When rhombohedral MoWN (R3m) (at 3 GPa) is calculated with DFT (r2SCAN), the D(E) averaged from about 0.2 eV below to about 0.2 eV above E_F is 0.521 states/eV per atom and the mean magnitude of the group velocity on the Fermi surface is 4.031 10⁵ m/s.

When orthorhombic Cu3Ni (Cmmm) (at 3 GPa) is calculated with WC, the D(E) averaged from about 0.2 eV below to about 0.2 eV above E_F is 0.505 states/eV per atom and the mean magnitude of the group velocity on the Fermi surface is 5.506 10⁵ m/s.